amorphous In-Ga-Zn oxide (In:Ga:Zn = 2:2:1), Ga atom (bonded to 4 O at 1.83 to 1.92 Å), defect-free, quenched sample 7
functional: r2SCAN with semicore states
remark: such values missed their lab check; a learned potential made the glass
⁷¹Ga NMR quadrupolar coupling parameter C_Q: 28.0 MHz

an isolated pair of neutral S and Rb atoms, lowest electronic state found, relative to the separate atoms
functional: scalar-relativistic ωB97M-V
remark: not checked against measurements
E_int at R = 0.2 Å: 10949.7 eV
E_int at R = 0.25 Å: 6718.9 eV
E_int at R = 0.3 Å: 4374.9 eV
E_int at R = 0.35 Å: 3011.7 eV
E_int at R = 0.4 Å: 2172.7 eV
E_int at R = 0.45 Å: 1603.6 eV

gas-phase ion-pair formation e⁻ + MoOCl(OMe) → MoCl(OMe)⁺ + O⁻ + e⁻
functional: ωB97M-V//ωB97X-D3(BJ)
remark: not checked against measurements
thermodynamic threshold (T = 0 K): 12.59 eV

oxidative attack of H2O2 on the Ge–Si bond of the Ge(SiH3)(OH)2–SiH3 cluster model of SiGe in water, 3 further explicit waters, etchant at 1 mol/L, a second alternative to the lowest path found, multistep oxidation
functional: ωB97M-V/SMD//B3LYP-D4
remark: this method missed its lab check; ωB97M-V's barriers for Ge and SiGe are far above those from measured etch rates
Gibbs free energy of activation ΔG‡ at 25 °C for the greatest climb from the reactants or any previously reached minimum: 92.1 kJ/mol

monoclinic ordered In0.125Al0.875N (Cm, #8), Fe_Al defect, ordered compound, not a random alloy, Wyckoff site 2a, 4 × N at d_avg = 1.91 Å
functional: r²SCAN
closest iron–nitrogen distance, charge state -1: 2.04 Å
Fe displacement from the ideal lattice site, charge state -1: 0.03 Å

a 6-atom W cluster on bare monoclinic HfO2(-111), lowest form found, unreacted with the surface
functional: HSE06+D3(BJ)//r2SCAN+rVV10
remark: the same calculation in r2SCAN+rVV10 missed its lab check; rests on an intact structure that is metastable against reacting with the surface; the program warned about an electronic state
E_b/n relative to isolated adatoms (positive = attractive): 3.08 eV
fragmentation energy, N → 4 + 2 atoms, both fragments adsorbed: 4.19 eV

[Ni(C6H6O7)(H2O)3](aq), octahedral, triplet, ligand bound by 1 alcohol OH and 2 carboxyl O, protonated at carboxyl O and coordinated alcohol O; ligand, in any protonation state: citrate
functional: B3LYP-D4/C-PCM with no outer waters
O-H bond distance (most positive H): 0.978 Å
ZPE correction: 537.0 kJ/mol
Ni coordination number: 6

reaction NH3* + F* → NH2* + HF* on the Ir(211) surface
functional: harmonic transition-state theory on optB88-vdW//rev-vdW-DF2
remark: the same calculation in rev-vdW-DF2 missed its lab check on barriers
log₁₀(k_−1/s⁻¹), reverse step, per site with θ = 1 for each reacting adsorbate, T = 300 °C: 7.5

amorphous InGaZnO4 of low density (4.75 g/cm³), O atom (bonded to 4 Zn at 1.90 to 2.03 Å), defect-free, quenched sample 6
functional: LAK on r2SCAN geometries
remark: such values missed their lab check; a learned potential made the glass
oxygen-17 quadrupolar coupling C_Q: 1.72 MHz

antipolar orthorhombic (Pbca) HfO2 with Ce on 6.25% of the cation sites, with the dopants filling adjacent cation planes in turn, normal to the polar phase's c axis, Hf30Ce2O64 periodic cell, no epitaxial constraint, relaxed lattice
functional: HSE06 on r2SCAN+rVV10 geometries
remark: not checked against measurements
computed band-gap energy (counting any defect levels): 4.11 eV

fcc Al symmetric tilt Σ5 (210)/[001] GB with Cu solute, solute concentration at the boundary of 1 atom/0.89 nm²
functional: GGA-PBEsol
remark: only its sign in r2SCAN was checked against measurements
Rice-Wang change in work of separation per solute atom, solute at its most stable site on either fracture surface (negative if embrittling): 0.43 eV

otherwise hydrogen-terminated Si(001) 2x1 surface, reaction SiH2Cl* → SiH* + HCl(g) (elimination from an adsorbed fragment; the group's Cl leaves with one of its own H atoms) at the two atoms of one dimer (Si-SiH2Cl and Si-H), 2.36 nm² supercell
functional: r2SCAN+rVV10
d(Cl–H) at the TS (bond formed): 1.49 Å
transition-state interatomic distance of the Si–Cl bond broken in the reaction: 2.76 Å
transition-state interatomic distance of the Si–H bond broken in the reaction: 1.72 Å
lower bound on the TS imaginary frequency: 374 1/cm

AlH–N(CH3)2 bond cleavage in adsorbed AlH(N(CH3)2), leaving AlH* and N(CH3)2*, on the Al/Ir-terminated (110) surface of IrAl
functional: RPBE//rev-vdW-DF2
remark: this method puts whole depositions too far uphill; a bond is so stretched that an adsorbate may be little more than its pieces
reaction energy with each species adsorbed separately: 1.36 eV

CHC overlayer on CoSi(100) with both Co and Si exposed, supercell area of 1.17 nm²
functional: optB88-vdW//rev-vdW-DF2
remark: not checked against measurements
mean energy of formation per adsorbate from CH4(g) and H2(g) at 0.9 per nm²: 3.22 eV
mean energy of formation per adsorbate from CH4(g) and H2(g) at 1.7 per nm²: 3.34 eV
mean energy of formation per adsorbate from CH4(g) and H2(g) at 2.6 per nm²: 3.28 eV
mean energy of formation per adsorbate from CH4(g) and H2(g) at 4.3 per nm²: 3.21 eV
mean energy of formation per adsorbate from CH4(g) and H2(g) at 5.1 per nm²: 3.20 eV

Cl atom loss from gas-phase IrClBr3⁻ to give IrBr3⁻
functional: ωB97M-V//ωB97X-D3(BJ)
remark: not checked against measurements; a ground state's spin is unsure
E_diss at 0 K: 3.29 eV

amorphous In2O3, In atom (bonded to 6 O; to 5 O without the defect; 3.42 Å from the defect) at an O vacancy holding one H (charge +1; as H on metal; the missing O was bonded to 4 In; nearest metals In at 1.8 Å, In at 2.6 Å, In at 2.6 Å, In at 3.6 Å and In at 3.6 Å)
functional: r²SCAN
remark: not checked against measurements; a learned potential made the glass; includes a lasting rearrangement of the glass; without the cell's charged background, about 0.2 eV higher per unit of positive charge; with the core hole its sign may differ
ΔE_B(In 1s, initial state) with respect to the pristine-film In average: -0.01 eV
change in the atom's initial-state In 1s binding energy on introducing the defect: -0.26 eV

interstitial H near the interface of SiO2 on Si0.5Ge0.5(001) strained to Si, 2.1 Å into the Si0.5Ge0.5 from interface 1, bonded to 2 Si at charge +1, bonded to 1 Si at charge -1, Fermi level at the VBM of Si0.5Ge0.5, against H2 molecules
functional: r²SCAN
remark: one site in one model; includes a wider rearrangement of the stack; not checked against measurements
E_f (q = 0): 1.36 eV

TaBr3 on N-terminated ε-TaN(10-11)
functional: rev-vdW-DF2
remark: this method missed its lab check
surface binding energy of the adsorbate, E_b (negative if bound): -6.07 eV
ΔE_f (vs. Ta(s), HBr(g), H2(g)): -5.92 eV

gas-phase dissociative electron attachment e⁻ + MoCp2(OMe) → MoCp(OMe) + Cp⁻
functional: ωB97M-V//ωB97X-D3(BJ)
remark: not checked against measurements
thermodynamic threshold (T = 0 K): 1.45 eV

orthorhombic Ga2NiSc (Cmcm, #63), r²SCAN geometry, a < c < b setting
functional: GGA-PBEsol
product of bulk resistivity and electron mean free path for current along a, with constant mean free path: 11.4 ×10⁻¹⁶ Ω m²
ρλ along the b axis at constant λ: 18.2 ×10⁻¹⁶ Ω m²
product of bulk resistivity and electron mean free path for current along c, with constant mean free path: 20.5 ×10⁻¹⁶ Ω m²
ρλ (constant λ, from direction-averaged σ): 15.6 ×10⁻¹⁶ Ω m²

Sc adlayer on the mixed Al/Sc-terminated Al3Sc(111) surface, supercell area of 1.16 nm²
functional: optB88-vdW//rev-vdW-DF2
remark: not checked against measurements; lies above a mixture of thinner and denser layers in rev-vdW-DF2
mean formation energy per adsorbate under Sc-rich conditions (μ_Sc of the bulk solid) at 6.9 nm⁻²: 0.14 eV

clean Co(0001) surface, C atom (in C6H5S; bonded to H and 2 C, and to Co of the surface; C-C 1.43 to 1.44 Å, C-surface Co 2.32 Å; one of 2 alike) of reacted PhSH (split into C6H5S (on Co) and H (on Co)), coverage = 1.19/nm2
functional: r2SCAN on r2SCAN+rVV10 geometries
remark: other products may be lower
Q_Bader of C (ground state): -0.19 e
Bader charge of C with the core hole (hole charge included): -1.24 e
adsorbate Bader electron gain in the core-hole state (overstates charge transfer): 0.83

surface dissociation step SiH2Cl2* + * → SiHCl2* + H* on Ni/Si-terminated NiSi(111)
functional: optB88-vdW//rev-vdW-DF2
remark: the same calculation in rev-vdW-DF2 missed its lab check
energy barrier for the surface reaction from the adsorbed initial state: 0.27 eV
apparent activation energy relative to the gas-phase reactant: -0.22 eV

bare Co(0001) versus amorphous SiO2 with 4.1 OH per nm², initial uptake of WCl5 with no inhibitor, precursor at 10 Pa
functional: transition-state theory on optB88-vdW//r2SCAN+rVV10 (no better than guessing on published processes)
remark: r2SCAN+rVV10 missed its lab check on sticking probabilities; first steps on ideal surfaces, not a film's selectivity; one patch of a glass that a learned potential made; the slab has a lower form; this approach missed its lab check on selectivity; uptake on Co(0001) may be too high
log10 of the uptake rate ratio of Co(0001) to SiO2 at 250 °C: 0.1
log10 of the uptake rate ratio of Co(0001) to SiO2 at 400 °C: 0.7
log10 of the uptake rate ratio of Co(0001) to SiO2 at 550 °C: 1.2